DFT results

Crystal, Symmetry, Case, Functional, Result
CdHgZn3S5, "Imm2, no. 44", -, PBEsol, lowest optical phonon at the zone centre (negative if imaginary) 30.49 cm⁻¹
AgPS, "Pnma, no. 62", -, HSE06, computed smallest direct gap 0.982 eV
In2S, "Cmcm, no. 63", "-4.5% (001) biaxial strain, out-of-plane dimension fixed", r2SCAN, lowest optical phonon at the zone centre (negative if imaginary) -51.56 cm⁻¹
NaLi4NBr2, R-3m, -, HSE06, bulk modulus 34 GPa